At the PBEsol level, the (110) surface of InN in F-43m (10.6 Å film) shows a surface energy of 1.45 J/m².
According to PET-OMat-S (machine-learned potential), the (10-10) facet of NbVC$_{2}$ in R-3m (slab thickness = 3.6 Å) has a surface energy of 2.46 J/m².